rev-vdW-DF2 run on Ni(CH3NC(CH3)NCH2) adsorbed on Al-terminated NiAl(100) finished: q_Bader(ads) = -3.07 e, adsorption-induced work function change at a coverage of one adsorbate per 1.0 nm² = -0.73 eV, harmonic ν_max of the adsorbate = 3053 cm^-1
rev-vdW-DF2 run on CH2NC/C54-TiSi2(131) (Si/Ti-terminated, axis convention a < b < c) finished: q_Bader(ads) = -1.44 e, adsorption-induced work function change at a coverage of one adsorbate per 1.11 nm² = -0.35 eV, harmonic ν_max of the adsorbate = 3130 cm^-1
rev-vdW-DF2 run on CH3OH adsorbed on a (10-15) ruthenium surface already carrying 1.8 acetylacetonate groups per square nanometer, 1.69 nm² cell, acac: acetylacetonate finished: q_Bader(ads) = 0.07 e, ΔΦ (after minus before adsorption) = 0.04 eV, harmonic ν_max of the adsorbate = 3271 cm^-1
rev-vdW-DF2 run on Rh(CH2CHCH)(CO)2 on Rh(100) finished: q_Bader(ads) = -0.51 e, adsorption-induced work function change at a coverage of one adsorbate per 1.16 nm² = -0.03 eV, harmonic ν_max of the adsorbate = 3013 cm^-1
r2SCAN+rVV10 run on SiH3(NMe2) adsorbed on α-cristobalite SiO2(101) with 4.9 NH2 per nm², coverage 0.61 per nm², intact (remark: the surface is metastable, as it has a lower form) finished: total Bader charge summed over the adsorbate atoms, net of nuclear charge = 0.01 e, adsorbate-induced shift of the vacuum level = 0.10 eV
rev-vdW-DF2 run on N2H4 adsorbed on Mo(110) precovered with 2.3 (EtCp) per nm², 1.75 nm² cell finished: q_Bader(ads) = 0.02 e, ΔΦ (after minus before adsorption) = -0.18 eV, harmonic ν_max of the adsorbate = 3349 cm^-1
rev-vdW-DF2 run on CH2CHCHCH on Ir(100) finished: q_Bader(ads) = -0.28 e, adsorption-induced work function change at a coverage of one adsorbate per 1.19 nm² = -0.69 eV, harmonic ν_max of the adsorbate = 3029 cm^-1
r2SCAN+rVV10 run on pyridine adsorbed on hydroxylated α-Al2O3(1-102), with 4.1 terminal OH and 4.1 bridging OH per nm², coverage 0.82 per nm², intact finished: total Bader charge summed over the adsorbate atoms, net of nuclear charge = 0.00 e, adsorbate-induced shift of the vacuum level = -0.73 eV